Computed values

When aluminum- and silicon-doped Pca2_1 Hf0.5Zr0.5O2 with the two dopants on 6.25% and 3.12% of the cation sites respectively and 1.56% of the O sites vacant for charge compensation (no applied stress, one SQS realization with cell contents Zr15Hf14Al2SiO63) is calculated with HSE06 hybrid DFT (remark: not checked against measurements; the polar phase is strongly distorted; uncertain, as one strain is very soft), the Hill bulk modulus is 177 GPa and the Hill shear modulus is 72 GPa.